| crystal | symmetry | functional | result |
|---|---|---|---|
| CuAu5Zn8 | I-4 | r2SCAN | plasma energy 5.67 eV; RMS Fermi velocity 8.25 ×10⁵ m/s; resistivity–mean free path product (ρλ) 13.6 ×10⁻¹⁶ Ω m²; ωp,min 5.44 eV; Drude plasma energy (maximum over directions) 6.10 eV; product of resistivity and electron mean free path along the most favourable axis 11.6 ×10⁻¹⁶ Ω m² |
| MgPd12Al3 | P4/mmm, tetragonal | r2SCAN | palladium 4d density of states at the Fermi energy per eV per palladium atom 0.82; aluminum 3p density of states at the Fermi energy per eV per aluminum atom 0.13 |
| monoclinic MnSb2S4 | C2/m | r²SCAN+rVV10 | me* along b 0.22 mₑ; me* at 23° from the ab-plane normal 1.2 mₑ; electron effective mass me* at 23° from a 1.6 mₑ |
| HfRhIrAl | I-4m2, tetragonal | r2SCAN | C11 314 GPa; C12 177 GPa; C13 169 GPa; C33 331 GPa; C44 109 GPa; C66 154 GPa |
| ordered Ta0.5Nb0.5Fe2 | F-43m, cubic | r2SCAN | bulk elastic modulus 189 GPa |
| CaNi4In2 | I4/mcm, tetragonal | r2SCAN | EFG Vzz (Ca) 4.59 ×10²¹ V/m²; EFG asymmetry (Ca) 0.00; magnitude of e²qQ/h at the Ca site 4.52 MHz; highest NQR transition frequency for Ca 0.970 MHz; EFG Vzz (Ni) -1.47 ×10²¹ V/m²; EFG asymmetry (Ni) 0.57 |
| LiAg5Br6 | P3m1, trigonal | r²SCAN+rVV10 | EFG Vzz (Li) 0.056 ×10²¹ V/m²; EFG asymmetry (Li) 0.00; magnitude of e²qQ/h at the Li site 0.054 MHz; highest NQR transition frequency for Li 0.027 MHz |
| K2As2P | Fmmm, orthorhombic | r²SCAN+rVV10 | bulk elastic modulus 19 GPa |
| VCr5Ga2 | P-4m2, tetragonal | r2SCAN | magnitude of e²qQ/h at the Ga site 1.34 MHz; highest NQR transition frequency for Ga 0.745 MHz |
| Ca4TlPbN2 | Amm2 | r2SCAN | Bader volume averaged over Ca sites 14.4 Å^3; Bader volume averaged over Tl sites 37.3 Å^3; Bader volume averaged over Pb sites 40.6 Å^3; Bader volume averaged over N sites 20.9 Å^3 |
| MnFeCrO4 | P4122, tetragonal | r²SCAN+U | energy above the convex hull 0.0 meV/atom; ρ_calc 4.91 g/cc |
| RbLiPuCl6 | P-31c, trigonal | r²SCAN+rVV10 | magnetization M 0.4 μ_B/atom |